First-principles data

formula	symmetry	case	theory	remark	result
amorphous InGaZnO4 (cooled at 3 K/ps)	-	O atom (bonded to 2 In and 2 Zn; 3.26 Å from the defect) at an O vacancy (charge +2; the missing O was bonded to 2 Ga and 2 Zn; nearest metals Ga at 2.1 Å, Zn at 2.2 Å, Zn at 2.3 Å, Ga at 2.3 Å and In at 3.4 Å)	r2SCAN	such values missed their lab check; a learned potential made the glass; the sign means little, as η is near 1	¹⁷O quadrupolar coupling constant C_Q 2.06 MHz; EFG asymmetry parameter η 0.95
TaTiN$_2$	I4$_1$/amd	titanium-site aluminum, alloy with an ordered atomic arrangement	optB86b-vdW on r2SCAN geometries	not checked against measurements	solution energy of Al relative to bulk Al and bulk Ti 1.58 eV
gas-phase ligand exchange Ru(Me-amd)2(CO)2 + SiH2Cl2 → Ru(Me-amd)Cl(CO)2 + SiH2ClN(C(CH3)(NCH3))(CH3)	-	Me-amd: N,N'-dimethylacetamidinate	PBE0-D3(BJ)//ωB97X-D3(BJ) (ωB97X-V for some structures)	not checked against measurements	ΔH$_r$(T = 298 K) 36.7 kJ/mol
clean Si(001)-2×1	-	reaction Si2H6(g) → Si2H5* + H* (dissociative adsorption) at neighbouring atoms of two dimers in one row (bare Si and bare Si), 2.36 nm² cell	rev-vdW-DF2//r2SCAN+rVV10	r2SCAN+rVV10 missed its lab check on barriers	activation energy from the adsorbed state 0.19 eV; energy of the transition state above the separated reactants -0.42 eV; reverse reaction barrier 1.58 eV; overall barrier height, largest energy difference between any state and a later, higher one 0.19 eV
nitrogen-doped t-HfO$_2$ (P42/nmc), anion-site dopant fraction 3.12%, compensating oxygen-vacancy fraction 1.56% of O sites	-	Hf$_{32}$O$_{61}$N$_2$ supercell in its lowest-energy orientation, clamped to the +2% biaxially strained (001) plane of the polar phase	r2SCAN+rVV10	the tetragonal cell is distorted, and is tetragonal only on average	average Z*$_{Born}$(Hf) 5.16 e; average Z*$_{Born}$(O) -2.60 e; average Z*$_{Born}$(N) -3.15 e
hydroxylated wurtzite ZnO(0001) (5.6 bridging OH nm⁻²)	-	reaction O-ZnEt* + O3 → O-Zn(CH2CH2-OOOH)* (oxidant's insertion; following O-H* + ZnEt2 → O-ZnEt* + C2H6; the grafted Zn is bonded to one O and one OH of the surface), 1.08 nm² simulation cell	rev-vdW-DF2//r2SCAN+rVV10	not checked against measurements; a higher saddle may lie on the way; a spin crossing wasn't calculated; one determinant describes ozone poorly; the polar slab has an unscreened field	energy of the transition state above the separated reactants -0.38 eV; reverse reaction barrier 1.68 eV
Al	Fm$\bar{3}$m	pure shear stress on the (110) plane in the [001] direction	r2SCAN	-	shear stress based on instantaneous area at a shear strain γ of 1.4% 0.67 GPa; shear stress based on instantaneous area at a shear strain γ of 3.5% 1.66 GPa; shear stress based on instantaneous area at a shear strain γ of 7% 3.29 GPa; shear stress based on instantaneous area at a shear strain γ of 10.5% 4.93 GPa; shear stress based on instantaneous area at a shear strain γ of 14% 6.40 GPa; shear stress based on instantaneous area at a shear strain γ of 17.5% 7.72 GPa
delta-Al$_3$Ni$_2$	-	single-crystalline, specularity parameter p = 0, average over crystal orientations	PBEsol + a Boltzmann size-effect model	not checked against measurements; its bulk resistivity comes from a calculation that missed its lab check	thin-film resistivity at 295 K and 5 nm thickness 17.7 μΩ-cm; thin-film resistivity at 295 K and 10 nm thickness 12.0 μΩ-cm; thin-film resistivity at 295 K and 20 nm thickness 8.78 μΩ-cm; thin-film resistivity at 295 K and 50 nm thickness 6.63 μΩ-cm
gaseous Bi(SiH3)2⁻	-	singlet, anion of: bis(silyl)bismuth	ωB97X-D3(BJ)	-	Bi–Si distance (center to ligand) 2.565 Å; ∠Si–Bi–Si 86 °
InMe3 adsorbed on α-cristobalite SiO2(101) with 4.9 single silanols per nm²	-	0.61 intact molecules per nm²	rev-vdW-DF2//r2SCAN+rVV10	the same calculation in r2SCAN+rVV10 missed its lab check	adsorption energy (negative if bound) -0.69 eV
amorphous ternary oxide containing indium and gallium in a mole ratio of 3 to 1	-	O atom (bonded to 3 In at 2.00 to 2.10 Å), quenched sample no. 2, free of defects	r2SCAN with semicore states	such values missed their lab check; a learned potential made the glass	¹⁷O quadrupolar coupling constant C_Q 4.70 MHz
B20 CoSi(001) homojunction at an interfacial F coverage of 7.8 atoms nm⁻²	-	from bottom to top, no twist between close-packed directions	LDA + Landauer transport	the same calculation in r2SCAN missed its lab check on sharp joins of pure metals; an idealized interface; sensitive to the cell, as the crystal has few channels; its magnetic state is unsure	spin-up specific resistance 118 fΩ m²; specific resistance, ↓ spin channel only 86.3 fΩ m²